Computed values

We ran HSE06 on the complex formed by In incorporated on the Ga sublattice and P incorporated on the N sublattice in GaN and found that its transition level ε(2+/1+) measured from the VBM is 0.07 eV, its transition level ε(2+/1+) measured down from the CBM is 3.13 eV, its transition level ε(1+/0) measured from the VBM is 0.25 eV and its transition level ε(1+/0) measured down from the CBM is 2.94 eV.